According to rev-vdW-DF2, SiH3SiH2SiH2 adsorbed on Si-terminated CoSi2(111) precovered with 1.3 iPr-amd per nm² (1.49 nm² cell, iPr-amd: N,N'-diisopropylacetamidinate) has a smallest bond length between Si of the adsorbate and Co of the surface of 2.32 angstrom, a shortest adsorbate-surface Si-Si bond length of 2.82 angstrom, a longest silicon-hydrogen bond length in the adsorbate of 1.52 angstrom and a max. Si-Si bond length (adsorbate) of 2.38 angstrom.
At the rev-vdW-DF2 level, SiH3SiH2 adsorbed on the mixed cobalt/silicon-terminated (100) face of CoSi already covered with 8.5 chlorine atoms per square nanometer (supercell area of 1.17 nm²) (remark: the surface itself rearranges; the layer rearranges into a higher form than its reference, and a lower one may exist) shows a smallest bond length between Si of the adsorbate and Co of the surface of 2.34 angstrom, a shortest adsorbate-surface Si-Si bond length of 2.69 angstrom, a smallest bond length between H of the adsorbate and Co of the surface of 1.55 angstrom, a longest silicon-hydrogen bond length in the adsorbate of 1.72 angstrom and a silicon–silicon bond length in the adsorbate of 2.42 angstrom.